Computed values

AgBiW2O8 (silver bismuth tungsten oxide) (space group P-1) by PBEsol -> density 8.319 g/cm³, mean distance to the nearest neighbour 1.902 Å, lattice constant a 5.103 Å, lattice constant b 5.934 Å, lattice constant c 6.303 Å, mean distance from the Ag site to its 2 nearest neighbours 2.076 Å
intermetallic K2SrIn (space group P4/mmm) by PET-OMat-S (machine-learned potential) (remark: without LO-TO splitting) -> highest zone-center phonon 99 cm⁻¹